| Compound | Space group | System | Method | Remark | Result |
|---|---|---|---|---|---|
| cubic sodium | Im-3m | Cd_Na, substituted fraction x = 1/32 | DFT (LDA) | - | DOS within ~0.4 eV of EF 0.478 states/eV per atom |
| Hf2TaSSe5 | - | Nb_Ta in a sheet, substituted fraction x = 1/5 | DFT-PBEsol | doubtful | workfunction 5.03 eV |
| Sr2InReO6 | P21/c | (010) surface, 11.5 Å film | BLYP | - | maximum site-projected spin moment 1.338 Bohr magnetons |
| TaCo2Ga | Fm-3m | (110) surface, 6.2 Å film | DFT (r2SCAN) | doubtful: it includes the strain energy of another functional's geometry | γ_surf 2.57 J m⁻² |
| tetragonal CaNi4Sb2 | P4_2/mnm | neutral V_Ca, supercell size: 28 atoms | hybrid DFT (HSE06) | - | DOS within ~0.4 eV of EF 0.547 states/eV per atom |
| monoclinic Al5As3Sb2(010) | Cm | film thickness 6.2 Å | HSEsol | - | E_vac − E_CBM 4.86 eV |
| Zn3Ta2O8 | C2/c | H substituting for O (site 3 of 4), 1 in 16 | DFT (r2SCAN) | - | total spin moment per cell 1 Bohr magnetons; maximum site-projected spin moment 0.197 Bohr magnetons |
| tetragonal Ag4Cl2IBr | I-4 | - | GFN1-xTB (tight binding) | - | longitudinal acoustic velocity (polycrystalline average) 3.148 km s⁻¹; transverse sound velocity vt of the polycrystalline aggregate 1.138 km s⁻¹; Debye temperature derived from elastic moduli 122.9 K |